GGA-PBEsol gives NaLi2PBr6 (space group R-3) an enthalpy of formation of -1.16 eV atom⁻¹.